First-principles data

trigonal Ba2SrAg6 (No. 162), neutral vacant Ba site, supercell size: 27 atoms, reference: pure elements by HSE06 hybrid DFT (remark: doubtful: it includes the strain energy of another functional's geometry) => defect formation energy 2.49 eV
tetragonal Sc2HfIr9 (No. 123), neutral N at an interstitial site, supercell size: 24 atoms, reference: pure elements by PET-OMAD-S (machine-learned potential) => defect formation energy 0.89 eV
beta-MoGe2, In substitutional on Ge, substituted fraction x = 1/18 by r2SCAN meta-GGA => density of states within about 0.4 eV of the Fermi level 0.258 states/eV per atom
monoclinic AgCu3 (No. 12) by r2SCAN meta-GGA => lattice constant a 8.703 Å, lattice constant b 2.673 Å, lattice constant c 4.569 Å, β of the conventional cell 101.4 °
monoclinic Ag2Al (No. 15), (100) surface, 3.5 Å thick by DFT (PBEsol) => surface energy 1.27 J/m2
MgYAl, (10-10)-cut slab, around 9 Å in thickness by DFT-LDA => work function 3.71 eV
La6PS5 (C2/m) by PET-MAD-S 1.6 (machine-learned potential) => shear modulus (Hill average) 43.69 GPa, Young's modulus (Hill average) 111.9 GPa, Poisson's ratio (Hill average) 0.281, longitudinal speed of sound in a polycrystal 5.110 km/s, transverse speed of sound in a polycrystal 2.822 km/s, elastic Debye temperature 316.6 K
tetragonal BeHg3S4 (No. 121), (100) surface, 8.4 Å thick by r²SCAN+D3(BJ) => surface energy 0.73 J/m2